Simulation summary

MoWSe4, sheet | GFN1-xTB (tight binding) (remark: doubtful: the cell and its end members may not have kept one structure) | energy of mixing from MoSe2 and WSe2 as such sheets -0.084 meV/atom
ordered Mo₀.₂₅W₀.₇₅Se₂, 2D slab | DFT-PBEsol (remark: doubtful: the cell and its end members may not have kept one structure) | energy of mixing from MoSe2 and WSe2 as such sheets -1.248 meV/atom